DFT results

Q: What does r²SCAN give for the CoNi3Cu2 (11-20) surface (space group P3m1) (4.9 Å thin film)?
A: The surface energy per unit area is 2.30 J m⁻².

Task: estimate the GGA-PBEsol result for Nb4W3 (space group R-3m).
Answer: volume per atom 16.5 A^3/atom

Q: What does HSE give for AgAlTeSe (space group I212121)?
A: The density is 5.139 g/cc, the avg. NN distance r_NN is 2.541 Å, the cell parameter a is 5.803 Å, the b is 5.849 Å, the unit-cell parameter c is 13.00 Å and the average nearest-neighbor distance around Se (CN = 4) is 2.553 Å.

Task: estimate the LDA result for a 2D sheet of ZrTi2Se6 (space group C2/m) (2-layer slab).
Answer: workfunction 5.63 eV

Q: What does r²SCAN give for the Fe4ZnGa (110) surface (space group C2/m) (7.0 Å thin film)?
A: The workfunction is 4.66 eV.

Q: What does HSE give for Ag2ZnZrSe4 (space group Fmm2)?
A: The absorption edge at α = 10 μm⁻¹ is 2.886 eV, the spectral reflectance at 589 nm is 26.30 %, the refractive index at a wavelength of 589 nm is 3.106, the k (589 nm) is 0.011, the refractive index at a wavelength of 193 nm is 1.797 and the k (193 nm) is 1.250.

Q: What does HISS give for Mg5ZnSc3As6 (space group R3)?
A: The electronic DOS in a window of about ±0.4 eV centered on the Fermi energy is 0.284 states/eV per atom.

Task: estimate the GGA-PBEsol result for an iodine dopant on a selenium site in MgCu2SnSe4 (space group P-42m) (doped with 3.12% iodine).
Answer: electronic DOS in a window of about ±0.4 eV centered on the Fermi energy 0.138 states/eV per atom

Task: estimate the HSE result for the Pb3Sn2S2Te3 (010) surface (space group Cm) (6.5 Å thin film).
Answer: ionization potential 4.57 eV

Task: estimate the r²SCAN result for Cd4ZnTe5 (space group I-4).
Answer: volume per atom 33.8 A^3/atom

Q: What does PET-OMAD-S (machine-learned potential) give for a neutral vacancy on the gallium sublattice (site 1 of 4) in Ga4AlAs4Sb (space group R3m) (pure-element reservoirs, 30-atom supercell)?
A: The formation energy is 2.64 eV.

Task: estimate the PET-OMat-S (machine-learned potential) result for a vanadium dopant on a niobium site (next to 2 Hf, 10 Nb and 2 Ti) in ordered Hf0.5Ti0.5Nb3 (space group Cmmm) (site fraction 1/24).
Answer: substitution energy E_sub 0.20 eV

Q: What does TPSS give for the Al5PAsSb3 (11-20) surface (space group R3m) (8.4 Å thin film)?
A: The calculated minimum direct band gap is 1.243 eV.

Q: What does AM05 give for a manganese dopant on a magnesium site in Ca2MgAg4Al3 (space group P-4m2) (site fraction 1/4) (remark: doubtful: it includes the strain energy of another functional's geometry)?
A: The substitution energy E_sub is 1.38 eV.

Q: What does HSE give for Ca2Ni12P7 (space group P-6)?
A: The electronic DOS in a window of about ±0.4 eV centered on the Fermi energy is 0.389 states/eV per atom.

Q: What does HSE give for the (100) surface of matlockite-type BaFI (space group P4/nmm) (6.9 Å film)?
A: The E_vac − E_CBM is 1.40 eV.